Calculated properties

| Crystal | Symmetry | Theory | Shear modulus [GPa] | Young's modulus [GPa] | measured |
|---|---|---|---|---|---|
| Y5ZrN6 | C2/m | DFT-r2SCAN | 138 | 331 | - |
| Be8CoAl8Si7N24 | P1 | DFT-r2SCAN | 149 | 365 | - |
| BaPt₂Ga₃ intermetallic | Cmcm | DFT-r2SCAN | 45 | 117 | - |
| Cs4AuCl3 | P4/mmm | r2SCAN+rVV10 | 12 | 30 | - |
| lithium mercury hafnium fluoride (Li₂HgHfF₈) | I4̄ | DFT-r2SCAN | 26 | 72 | - |
| Sr₃TeO₆ | P2₁/c | DFT-r2SCAN | 54 | 140 | - |
| antiperovskite Ti₃TlN | - | DFT-r2SCAN | 72 | 186 | - |
| Ba2Zn6Ge3 | P-62m | DFT-r2SCAN | 33 | 82 | - |
| antiperovskite Lu₃InN | - | DFT-r2SCAN | 80 | 190 | - |
| Er2Rh9B6 | P6/mmm | DFT-r2SCAN | 110 | 283 | - |
| erbium lead carbide (Er₄Pb₂C) | I4/mmm | DFT-r2SCAN | 48 | 118 | - |
| Y₂TeS | R3m | DFT-r2SCAN | 49 | 122 | - |
| ErScIn₆ intermetallic | P4/mmm | r2SCAN+rVV10 | 29 | 76 | - |
| Ca₈La₈MnFe₈Sn₇O₄₈ | P1 | r2SCAN+U | 82 | 213 | - |
| ScRh2Cd | Fm-3m | DFT-r2SCAN | 60 | 160 | - |
| MnAu₂ intermetallic | I4/mmm | DFT-r2SCAN | 33 | 92 | - |
| PuSi | Pnma | DFT-r2SCAN | 55 | 133 | - |
| nickel gallium germanide (Ni₄Ga₃Ge) | R3 | DFT-PBEsol | 74 | 194 | - |
| L10 CuAu | P4/mmm | r2SCAN+rVV10 | 29 | 83 | CuAu (fcc, Fm-3m): Young's modulus = 102.97 GPa (polycrystal) |
| La₃Te₂S | P3̄m1 | DFT (LDA) | 31 | 82 | - |
| MgAg3Sn | Cmcm | r2SCAN+rVV10 | 23 | 63 | - |
| Sc₂Mg₂Ag intermetallic | I4/mmm | DFT-r2SCAN | 31 | 80 | - |
| Sr₂Zn₃(PO₄)₂(TeO₃)₂ | P2₁/c | r2SCAN+rVV10 | 37 | 95 | - |
| In4SbTe3 | I4/mmm | r2SCAN+rVV10 | 25 | 64 | - |